Simulation summary

Q: What does r²SCAN give for Cu2ZnTiTe4 (space group P-42m) (temperature: 300)?
A: The κL along c at room temperature (r2SCAN-BTE) is 5.02 W/mK.

Q: What does r2SCAN+rVV10 give for ordered Mg0.25Zn0.75S (space group I-42m, no. 121) (temperature: 300)?
A: The κL along c at room temperature (r2SCAN-BTE) is 19.55 W/mK.

Q: What does r²SCAN give for theta-aluminum(III) oxide (temperature: 300)?
A: The κL along c at room temperature (r2SCAN-BTE) is 34.92 W/mK and the lattice heat conductivity over linear thermal expansivity (λ_lat/α) at room temperature with the r2SCAN functional is 8.38 MW/m.
As measured, Al2O3 (sapphire, R-3c) has a thermal conductivity of 0.42 W/(cm K) (single crystal, along c).

Q: What does r2SCAN+rVV10 give for Au2InGaTe4 (space group I222) (temperature: 300)?
A: The κL along c at room temperature (r2SCAN-BTE) is 1.49 W/mK.